Calculated properties

Q: What does rev-vdW-DF2 give for the reaction HCHO* → HCO* + H* on Si-terminated C49-TiSi2(021) (axes a < c < b) (remark: this method missed its lab check)?
A: The TS energy vs. gas-phase reactant is -0.83 eV.

Q: What does optB88-vdW//rev-vdW-DF2 give for *Al(CH3)2F → *Al(CH3)2 + *F over Mo(110) (remark: the same calculation in rev-vdW-DF2 missed its lab check)?
A: The TS energy vs. gas-phase reactant is -1.19 eV.

Task: estimate the rev-vdW-DF2 result for SiI2* -> SiI* + I* on δ-Ni2Si(100) with Ni termination, in the b < a < c setting (remark: this method missed its lab check; the saddle has no imaginary mode on a rigid slab).
Answer: TS energy vs. gas-phase reactant -3.62 eV

Task: estimate the optB88-vdW//rev-vdW-DF2 result for breakdown of Zn(C2H5)Cl already adsorbed on ruthenium (0001) into ZnCl* and C2H5* (remark: the same calculation in rev-vdW-DF2 missed its lab check; only an estimate, as no saddle converged; a reactant or product has no intact minimum).
Answer: TS energy vs. gas-phase reactant -0.31 eV

Task: estimate the r2SCAN+rVV10//rev-vdW-DF2 result for breakdown of RhH(CO)4 already adsorbed on rhodium (111) into RhH(CO)3* and CO* (remark: the same calculation in rev-vdW-DF2 missed its lab check; the barrier may be far too high, as the path may not begin at the reactant's lowest pose; it probably has a faster way to split; the slab's lower magnetic state isn't used).
Answer: TS energy vs. gas-phase reactant -4.15 eV

Task: estimate the rev-vdW-DF2 result for the reaction MoOI4* → MoI4* + O* on Si-terminated tetragonal MoSi2(112) (remark: this method missed its lab check; an earlier saddle may be higher).
Answer: TS energy vs. gas-phase reactant -3.83 eV

Q: What does RPBE//rev-vdW-DF2 give for SiHBr3_ads → SiHBr2_ads + Br_ads on silicon-terminated Mo3Si(110) (remark: it probably has a faster way to split; DFT didn't follow the whole path; the top lies below the separated reactants or products)?
A: The TS energy vs. gas-phase reactant is 0.28 eV.

Q: What does RPBE//rev-vdW-DF2 give for the reaction Ir(MeCp)(chd)* → Ir(chd)* + (MeCp)* on Ir(111) precovered with 3.7 NH per nm² (1.61 nm² cell, chd: 1,3-cyclohexadiene) (remark: the search may have missed a lower arrangement of the layer; any barrier to entering the layer is left out; DFT didn't follow the whole path)?
A: The TS energy vs. gas-phase reactant is 2.09 eV.

Task: estimate the RPBE//rev-vdW-DF2 result for SiI3CH2CHCH2* → CH2CHCH2* + SiI3* on Si-terminated CoSi2(111).
Answer: TS energy vs. gas-phase reactant 1.78 eV

Task: estimate the r2SCAN+rVV10//rev-vdW-DF2 result for the reaction AlH2(acac)* → AlH2* + acac* on Al-terminated θ-CuAl2(001) (acac: acetylacetonate) (remark: the same calculation in rev-vdW-DF2 missed its lab check; DFT didn't follow the whole path).
Answer: TS energy vs. gas-phase reactant -1.42 eV

Q: What does RPBE//rev-vdW-DF2 give for SiCl3N(C(CH3)(NCH3))(CH3)* → Me-amd* + SiCl3* on Si-terminated RhSi(011) (MnP-type, b < a < c) (Me-amd: N,N'-dimethylacetamidinate) (remark: a lower path, on which other bonds change too, may exist; only an estimate, as no saddle converged)?
A: The TS energy vs. gas-phase reactant is 1.93 eV.

Task: estimate the optB88-vdW//rev-vdW-DF2 result for SiH2Cl2(a) → SiHCl2(a) + H(a) on Ti5Si3(0001)-Si/Ti (remark: the same calculation in rev-vdW-DF2 missed its lab check; the saddle has no imaginary mode on a rigid slab; the program warned about an electronic state; it probably has a faster way to split).
Answer: TS energy vs. gas-phase reactant -2.19 eV

Q: What does r2SCAN+rVV10//rev-vdW-DF2 give for the reaction Co(EtCp)2* → Co(cyclo[C(CHCH3)CHCHCHCH])(EtCp)* + H* on Al/Co-terminated CoAl(110) precovered with 1.9 CH3CH(CH2)CH3 per nm² (slab area 1.6 × 10⁻¹⁴ cm² per cell) (remark: the same calculation in rev-vdW-DF2 missed its lab check on clean surfaces' barriers; the program warned about an electronic state; any barrier to entering the layer is left out; the slab's lower magnetic state isn't used)?
A: The TS energy vs. gas-phase reactant is -0.72 eV.

Task: estimate the r2SCAN+rVV10//rev-vdW-DF2 result for AlH2I(a) → AlHI(a) + H(a) on IrAl(110)-Al/Ir (remark: the same calculation in rev-vdW-DF2 missed its lab check).
Answer: TS energy vs. gas-phase reactant -4.16 eV

Task: estimate the RPBE//rev-vdW-DF2 result for the reaction Al(CH3)3* → Al(CH3)2* + CH3* on Al-terminated RuAl(100) precovered with 2.5 acac per nm² (1.61 nm² cell, acac: acetylacetonate).
Answer: TS energy vs. gas-phase reactant 1.79 eV

Q: What does RPBE//rev-vdW-DF2 give for the reaction cyclo[CH2CH2CH2CH2CH2]* → cyclo[CH2CH2CH2CH2CH]* + H* on Co/Si-terminated CoSi(100)?
A: The TS energy vs. gas-phase reactant is 1.06 eV.

Task: estimate the RPBE//rev-vdW-DF2 result for the reaction CH3CH2CH3* → CH3CH2CH2* + H* on Cu(111).
Answer: TS energy vs. gas-phase reactant 2.03 eV

Task: estimate the RPBE//rev-vdW-DF2 result for SiCl4_ads → SiCl3_ads + Cl_ads on silicon-terminated TaSi2(10-12).
Answer: TS energy vs. gas-phase reactant 1.01 eV

Q: What does RPBE//rev-vdW-DF2 give for SiHI3(ads) → SiI3(ads) + H(ads) on Si-terminated IrSi(011) (axes b < a < c) (remark: the path may rise further; it probably has a faster way to split; only an estimate, as no saddle converged; a reactant or product has no intact minimum; further bonds break past the saddle)?
A: The TS energy vs. gas-phase reactant is 0.22 eV.

Task: estimate the optB88-vdW//rev-vdW-DF2 result for the reaction NiCp2* → Ni(cyclo[CCHCHCHCH])(Cp)* + H* on Ni/Si-terminated NiSi(111) precovered with 2.6 H per nm² (slab area 1.54 × 10⁻¹⁴ cm² per cell) (remark: the same calculation in rev-vdW-DF2 missed its lab check on clean surfaces' barriers; any barrier to entering the layer is left out).
Answer: TS energy vs. gas-phase reactant -0.55 eV

Task: estimate the RPBE//rev-vdW-DF2 result for SiCl3I_ads → SiCl3_ads + I_ads on silicon-terminated NiSi2(111).
Answer: TS energy vs. gas-phase reactant 0.99 eV

Q: What does rev-vdW-DF2 give for the reaction TiI4* → TiI3* + I* on N/Ti-terminated TiN(100) (remark: this method missed its lab check; DFT didn't follow the whole path)?
A: The TS energy vs. gas-phase reactant is -1.90 eV.

Task: estimate the r2SCAN+rVV10//rev-vdW-DF2 result for AlF2I(a) → AlFI(a) + F(a) on RhAl(110)-Al/Rh (remark: the same calculation in rev-vdW-DF2 missed its lab check).
Answer: TS energy vs. gas-phase reactant -1.63 eV